Calculated properties

- LiPb(10-11) [R-3m] on WSi2(001) [I4/mmm]: r²SCAN+rVV10 work of separation (WoS) 1.56 J/m², shortest film–substrate distance 2.69 Å, contact potential difference Φ(LiPb) − Φ(WSi2) -0.48 eV